Relaxed structures from a DFT study of Pd on Si's site in SiGe (F-43m); an ordered alloy

They can include metastable forms, forms that only their symmetry keeps from distorting, and reference structures, such as a clean host or a free molecule. Many lattices were held, and may come from another functional. Learned potentials proposed many of the starting structures, and made any amorphous part.

A supercell with the defect (108 Ge, 1 Pd and 107 Si atoms, charge +1, net moment 1 μB), relaxed in HSE06:
216
Lattice="-0.0001 0 -16.6403 16.6402 0 0.0001 0 -16.6402 0" pbc="T T T"
Ge 13.851 -13.851 -16.637
Ge 11.093 -11.093 -16.638
Ge 2.776 -8.321 -16.638
Ge 8.329 -8.33 -16.634
Ge 5.571 -5.571 -16.626
Ge 0.018 -5.546 -16.634
Ge 2.841 -2.837 -16.572
Ge 8.321 -2.776 -16.638
Ge 5.547 -0.017 -16.632
Si 1.41 -15.275 -15.275
Si 6.933 -15.255 -15.252
Si 12.48 -15.255 -15.26
Si 9.707 -12.481 -15.255
Si 15.255 -12.48 -15.26
Si 1.387 -9.706 -15.253
Si 6.937 -9.71 -15.251
Si 12.482 -9.707 -15.255
Si 9.71 -6.937 -15.252
Si 15.256 -6.932 -15.253
Si 12.476 -4.164 -15.25
Si 9.706 -1.387 -15.253
Si 15.274 -1.41 -15.276
Si 4.164 -12.476 -15.25
Si 4.166 -6.943 -15.247
Si 1.4 -4.186 -15.227
Si 6.943 -4.166 -15.247
Si 4.188 -1.399 -15.225
Ge 13.881 -16.633 -13.884
Ge 5.546 -13.869 -13.868
Ge 11.093 -13.868 -13.868
Ge 16.633 -13.881 -13.884
Ge 2.774 -11.092 -13.868
Ge 8.322 -11.096 -13.865
Ge 13.868 -11.093 -13.868
Ge 0.002 -8.318 -13.867
Ge 5.552 -8.329 -13.861
Ge 11.096 -8.322 -13.865
Ge 8.329 -5.553 -13.861
Ge 13.869 -5.545 -13.868
Ge 0.017 -2.78 -13.867
Ge 11.092 -2.774 -13.868
Ge 2.781 -0.017 -13.866
Ge 8.319 -0.002 -13.866
Ge 2.786 -5.571 -13.843
Ge 5.571 -2.787 -13.842
Si 4.161 -15.255 -12.481
Si 9.706 -15.254 -12.483
Si 15.258 -15.258 -12.483
Si 1.392 -12.488 -12.491
Si 6.934 -12.482 -12.479
Si 12.48 -12.48 -12.484
Si 4.162 -9.71 -12.476
Si 9.708 -9.708 -12.48
Si 15.255 -9.706 -12.483
Si 1.387 -6.947 -12.466
Si 6.936 -6.936 -12.478
Si 12.482 -6.934 -12.48
Si 4.166 -4.166 -12.471
Si 9.711 -4.162 -12.477
Si 15.255 -4.161 -12.481
Si 1.389 -1.389 -12.477
Si 6.948 -1.387 -12.466
Si 12.488 -1.392 -12.491
Ge 2.774 -13.869 -11.096
Ge 8.32 -13.869 -11.094
Ge 13.865 -13.865 -11.099
Ge 5.548 -11.096 -11.092
Ge 11.093 -11.094 -11.094
Ge 16.638 -11.096 -11.102
Ge 2.779 -8.33 -11.084
Ge 8.322 -8.322 -11.092
Ge 13.869 -8.32 -11.094
Ge 5.553 -5.553 -11.084
Ge 0.002 -5.548 -11.095
Ge 11.096 -5.548 -11.092
Ge 2.776 -2.776 -11.092
Ge 8.33 -2.779 -11.084
Ge 13.869 -2.774 -11.096
Ge 0.002 -0.002 -11.094
Ge 5.548 -0.002 -11.095
Ge 11.096 0.002 -11.102
Si 1.386 -15.252 -9.709
Si 6.931 -15.255 -9.707
Si 12.477 -15.252 -9.713
Si 4.158 -12.481 -9.706
Si 9.705 -12.48 -9.708
Si 15.252 -12.477 -9.713
Si 1.386 -9.709 -9.705
Si 6.934 -9.708 -9.706
Si 12.48 -9.705 -9.708
Si 4.162 -6.937 -9.703
Si 9.708 -6.934 -9.706
Si 15.254 -6.931 -9.707
Si 1.387 -4.161 -9.708
Si 6.937 -4.162 -9.703
Si 12.481 -4.158 -9.707
Si 4.161 -1.387 -9.707
Si 9.709 -1.386 -9.705
Si 15.252 -1.386 -9.709
Ge 13.861 -16.637 -8.331
Ge 5.545 -13.868 -8.32
Ge 11.091 -13.865 -8.323
Ge 16.637 -13.861 -8.33
Ge 2.775 -11.092 -8.32
Ge 8.319 -11.094 -8.32
Ge 13.865 -11.091 -8.323
Ge 5.548 -8.322 -8.317
Ge 11.093 -8.319 -8.32
Ge 16.638 -8.312 -8.317
Ge 2.774 -5.546 -8.322
Ge 8.322 -5.548 -8.317
Ge 13.868 -5.546 -8.321
Ge -0.001 -2.772 -8.325
Ge 5.546 -2.774 -8.322
Ge 11.092 -2.775 -8.322
Ge 2.772 0.001 -8.325
Ge 8.312 0.001 -8.317
Si 4.153 -15.255 -6.933
Si 9.7 -15.252 -6.936
Si 15.242 -15.242 -6.95
Si 1.375 -12.472 -6.941
Si 6.929 -12.48 -6.933
Si 12.475 -12.476 -6.938
Si 4.159 -9.707 -6.932
Si 9.705 -9.705 -6.933
Si 15.252 -9.701 -6.936
Si 1.392 -6.923 -6.926
Si 6.934 -6.934 -6.931
Si 12.48 -6.93 -6.933
Si 4.164 -4.164 -6.938
Si 9.707 -4.159 -6.932
Si 15.255 -4.154 -6.934
Si 1.383 -1.383 -6.941
Si 6.923 -1.392 -6.925
Si 12.471 -1.376 -6.942
Ge 11.083 -16.637 -5.552
Ge 16.629 -16.629 -5.573
Ge 2.776 -13.851 -5.563
Ge 13.86 -13.86 -5.553
Ge 16.637 -11.083 -5.552
Ge 2.771 -2.772 -5.563
Ge 13.849 -2.777 -5.565
Ge 5.529 -16.633 -5.532
Ge 8.315 -13.865 -5.548
Ge 5.545 -11.093 -5.545
Ge 11.091 -11.091 -5.548
Ge 2.774 -8.317 -5.544
Ge 8.319 -8.32 -5.545
Ge 13.865 -8.315 -5.548
Ge 5.545 -5.545 -5.544
Ge 11.092 -5.546 -5.546
Ge 16.632 -5.53 -5.533
Ge 8.318 -2.774 -5.544
Si 6.93 -15.258 -4.156
Si 1.355 -15.23 -4.184
Si 12.464 -15.242 -4.172
Si 4.153 -12.48 -4.158
Si 9.7 -12.477 -4.162
Si 15.242 -12.464 -4.172
Si 1.386 -9.704 -4.161
Si 6.93 -9.706 -4.159
Si 12.477 -9.701 -4.162
Si 4.16 -6.932 -4.158
Si 9.706 -6.931 -4.159
Si 15.258 -6.93 -4.156
Si 6.932 -4.161 -4.158
Si 12.48 -4.154 -4.159
Si 9.704 -1.386 -4.161
Si 15.227 -1.355 -4.187
Si 1.409 -4.138 -4.14
Si 4.138 -1.41 -4.139
Ge 2.725 -16.61 -2.804
Ge 13.84 -16.629 -2.785
Ge 5.529 -13.881 -2.781
Ge 11.083 -13.861 -2.776
Ge 16.629 -13.841 -2.785
Ge 2.772 -11.088 -2.773
Ge 8.312 -11.096 -2.775
Ge 13.862 -11.083 -2.776
Ge 0.002 -8.32 -2.771
Ge 5.547 -8.318 -2.771
Ge 11.096 -8.312 -2.775
Ge 2.78 -5.546 -2.756
Ge 8.319 -5.547 -2.771
Ge 13.881 -5.53 -2.781
Ge 5.547 -2.78 -2.756
Ge 11.088 -2.772 -2.774
Ge 16.606 -2.725 -2.808
Ge 8.32 -0.002 -2.771
Si 4.138 -15.275 -1.363
Si 9.704 -15.252 -1.388
Si 15.23 -15.23 -1.418
Si 1.383 -12.473 -1.391
Si 6.923 -12.489 -1.381
Si 12.473 -12.473 -1.398
Si 4.161 -9.706 -1.386
Si 9.709 -9.709 -1.387
Si 15.252 -9.704 -1.387
Si 1.389 -6.936 -1.384
Si 6.947 -6.947 -1.386
Si 12.488 -6.923 -1.381
Si 4.186 -4.186 -1.373
Si 9.706 -4.161 -1.386
Si 15.274 -4.138 -1.365
Si 6.937 -1.389 -1.384
Si 12.473 -1.383 -1.391
Pd 1.434 -1.439 -1.344
Ge 16.611 -16.611 -0.047
Ge 2.771 -13.851 -0.002
Ge 8.318 -13.869 0.001
Ge 0 -11.089 -0.002
Ge 5.546 -11.092 0.001
Ge 13.869 -8.318 0.001
Ge 11.092 -5.547 0.001
Ge 13.851 -2.772 -0.002
Ge 11.089 0 -0.002
